TaW2Nb (F-43m), lattice fixed to that of TaW2Mo
functional: RPBE
density of states within about 0.2 eV of the Fermi level: 0.625 states/eV per atom
mean Fermi velocity: 7.427 10⁵ m/s

VN (P63/mmc), +1% biaxial strain in the (0001) plane
functional: PBE
density of states within about 0.2 eV of the Fermi level: 0.417 states/eV per atom
energy relative to the unstrained cell: 3.532 meV/atom
mean in-plane stress, positive in tension: 6.640 GPa

GePbCSn (Pmm2)
functional: TPSS
density of states within about 0.2 eV of the Fermi level: 0.366 states/eV per atom
mean Fermi velocity: 6.169 10⁵ m/s

HfC (P63/mmc)
functional: revPBE
density of states within about 0.2 eV of the Fermi level: 0.230 states/eV per atom